We ran r2SCAN+rVV10 on r2SCAN geometries on cleavage through a sheet of Pd on Cu sites in the (111) plane of Cu (Fm-3m) (4.52 Pd per nm² or 1 per 4 primitive cells of the plane, neutral cell, cut between atomic planes 2.06 Å apart) (remark: not checked against measurements) and found that its change in work of separation per Pd solute atom vs. the undoped crystal, without surface relaxation is -0.10 eV, its ideal cleavage strength (rigid separation, estimated at the opening where the r2SCAN stress peaks) is 23.6 GPa and its peak traction change Δσ_max/σ_max,0 relative to the pure crystal (estimated at the r²SCAN peak opening) is -1.8 %.